Simulation summary

DFT (PBEsol) predicts that Cu3Au-type HfIr3 (remark: not checked against measurements) has a SF, summed over both spins of 39.0 Å⁻², an average carrier speed at the Fermi level of 5.93 ×10⁵ m/s and a DOS at EF of 0.774 states/(eV atom). rev-vdW-DF2 gives the dissociation of adsorbed CCO into adsorbed C2 and O on W(110) (remark: this method missed its lab check) an intrinsic activation energy of the surface step, from the adsorbed reactant of 0.60 eV. r2SCAN + a Boltzmann size-effect model predicts that hcp zinc metal (space group P63/mmc) (no grain boundaries, completely diffuse surface scattering, orientation average) (remark: not checked against measurements) has a 295 K resistivity of a square nanowire, 5 nm × 5 nm cross-section of 26.3 micro-ohm cm, a 295 K resistivity of a square nanowire, 10 nm × 10 nm cross-section of 16.7 micro-ohm cm, a 295 K resistivity of a square nanowire, 20 nm × 20 nm cross-section of 11.7 micro-ohm cm and a 295 K resistivity of a square nanowire, 50 nm × 50 nm cross-section of 8.84 micro-ohm cm. HSE06 on r2SCAN geometries gives an O atom (bonded to 1 In and 3 Zn; 2.98 Å from the defect) at an O vacancy (charge +2; the missing O was bonded to 1 In, 1 Ga and 1 Zn; nearest metals Zn at 2.3 Å, Zn at 2.8 Å, Ga at 3.0 Å, Ga at 3.0 Å and In at 3.2 Å) in amorphous InGaZnO4 cooled from the melt at 3 K/ps (remark: such values missed their lab check; a learned potential made the glass) an electric quadrupole coupling constant C_Q of the O-17 nucleus of -3.04 MHz. r2SCAN-D4//ωB97X-D3(BJ) gives gaseous AlH2(OtBu) (name: (tert-butoxo)dihydridoaluminium) (remark: not checked against measurements) a vertical ionization potential of 9.43 eV and an adiabatic ionization energy of 8.95 eV. r2SCAN+rVV10 gives a (001)-oriented ferroelectric PbTiO3 film (P4mm) sandwiched between short-circuited TiN(001) electrodes (16 cation planes thick, ending in TiO2 below and PbO above, rock-salt TiN strained to fit the film, abrupt single-domain model, polarized toward the top interface) (remark: not checked against measurements; the electrode is strained by up to 8.1%; sensitive to the k-mesh; carriers spilled into the film in r2SCAN+rVV10, so barriers and fields reflect a pinned band edge, not the interface) an out-of-plane electric field E_film (negative if opposed to the polarization P) of -0.5 MV/cm. PBE0-D3(BJ)//ωB97X-D3(BJ) gives the gas-phase dissociation IrCp(CO)(CNMe) → IrCp(CNMe) + CO (CNMe: methyl isocyanide) (remark: not checked against measurements; a ground state's spin is unsure) a 0 K bond dissociation energy of 3.13 eV. r2SCAN+rVV10 predicts that charge-compensated Y/Gd co-doped polar orthorhombic Hf0.5Zr0.5O2 (Pca2_1) with Y on 6.25% and Gd on 6.25% of cation sites and vacancies on 3.12% of O sites (zero stress, one Hf14Zr14Y2Gd2O62 special quasirandom structure (SQS)) has a Q_Bader(Y), mean of 2.25 e, a Q_Bader(Hf), mean of 2.72 e, a Q_Bader(Zr), mean of 2.68 e, a Q_Bader(Gd), mean of 2.20 e and a Q_Bader(O), mean of -1.36 e.